- coincidence interface of C54 TiSi2(001) with Ru(0001), matched at 1:3 surface cells, rotated by 29.9°, Ru strained by 2% and 1.4%, with a the shortest axis and c the longest: r2SCAN meta-GGA (remark: this method missed its lab check; an idealized interface) adhesion work 4.92 J m⁻²
- low-density a-InGaZnO₄ model with ρ = 5.53 g·cm⁻³, O atom (bonded to 1 Ga and 2 Zn; 2.60 Å from the defect) at interstitial H (charge +1; as a hydroxyl; nearest metals Zn at 2.6 Å, In at 2.7 Å, In at 2.8 Å, Ga at 3.2 Å and Ga at 3.2 Å): r2SCAN meta-GGA (remark: not checked against measurements; a learned potential made the glass; includes a lasting rearrangement of the glass; without the cell's charged background, about 0.2 eV higher per unit of positive charge; with the core hole its sign may differ) O 1s XPS binding energy shift (initial-state approximation) referenced to the mean of all O sites in the defect-free film 0.54 eV, initial-state O 1s core-level binding energy shift relative to the same atom in the defect-free structure -0.32 eV